Formula & Theory & Remark & Result \\
\hline
the reaction CH2C(CH2)CH2O* → CH2C(CH)CH2O* + H* on Ru(10-15) & RPBE//rev-vdW-DF2 & - & activation energy from the adsorbed reactant 1.03 eV \\
C$_2$H$_4$* → 2 CH$_2$* on Mo(111) & rev-vdW-DF2 & this method missed its lab check & activation energy from the adsorbed reactant 0.97 eV; apparent activation barrier, referenced to the gas-phase reactant -0.59 eV \\